Calculated properties

1. trigonal VMo2CrN4 (P3m1), Ta_V defect, 1 out of 4: DFT-PBEsol substitution energy E_sub 0.25 eV
2. orthorhombic CuNiIrS4 (Imma), Mn_Ni defect, 1 out of 4: DFT-HSE06 (remark: doubtful: it includes the strain energy of another functional's geometry) substitution energy E_sub -0.82 eV
3. tetragonal WRh6Sn (P4/mmm), V_Rh[0] defect (next to 8 Rh and 4 Sn), 32-atom cell, chemical potentials of the pure elements: DFT-r2SCAN E_form 1.28 eV
4. trigonal Ti2Mo2S5Te3 (P3m1), V_Te[0] defect (site 3 of 3), 36-atom simulation cell: DFT (LDA) density of electronic states g(E) within roughly 0.4 eV on either side of the Fermi level 0.616 states/eV per atom
5. B3 beryllium telluride: RS-DDH theoretical maximum gap around the Fermi energy 2.816 eV, theoretical E_LUMO − E_HOMO 2.816 eV [observed: band gap 2.8 eV]
6. LiIrPb2O6 (R3): AM05 density of electronic states g(E) within roughly 0.4 eV on either side of the Fermi level 0.376 states/eV per atom
7. K2H6PbO6 (R-3), In substituting for Pb, 1 in 4: DFT-PBEsol (remark: doubtful: the cell isn't fully relaxed) total spin magnetic moment of the cell 1 Bohr magnetons, largest local spin magnetic moment μ_spin 0.055 Bohr magnetons
8. monoclinic PbCdSn2Te4 (C2/m): DFT-HSE06 theoretical Eg 0.28 eV
9. Mn2FeCo (Pmm2), Cr substituting for Fe, 1 in 8: DFT-HSE06 density of electronic states g(E) within roughly 0.4 eV on either side of the Fermi level 0.733 states/eV per atom
10. cubic Co7Pt (Fm-3m): DFT-PBEsol mean atomic volume 11.1 Å³/atom
11. PbZnTe2 (P3m1): rVV10 mean atomic volume 35.7 Å³/atom
12. trigonal HfTiNbN3(11-20) surface (P3m1), 4.6 Å thick: HSEsol+SOC theoretical Eg 0.00 eV
13. trigonal NaHf2N3 (P-3m1), Sr_Na defect, 1 out of 4: DFT-r2SCAN cell length a 3.242 Å, lattice parameter c 8.439 Å, mean dopant–neighbour distance over the 6 closest atoms 2.584 Å, relative change in mean atomic volume 1.712 %
14. SrSc2O4 (Fd-3m), Cd substituting for Sc, 1 in 8: optB88-vdW total spin magnetic moment of the cell 1 Bohr magnetons, largest local spin magnetic moment μ_spin 0.159 Bohr magnetons
15. orthorhombic TeSe(010) surface (P2_12_12_1), 6.6 Å thick: HSEsol theoretical Eg 0.97 eV [observed: bulk Se0.5Te0.5 (alloy, P3121): optical gap 0.75 eV (approximate, nominal composition, optical absorption)]
16. orthorhombic Ga4AlN4P (Imm2), N_P[0] defect, 50-atom simulation cell: MS-PBEl density of electronic states g(E) within roughly 0.4 eV on either side of the Fermi level 0.034 states/eV per atom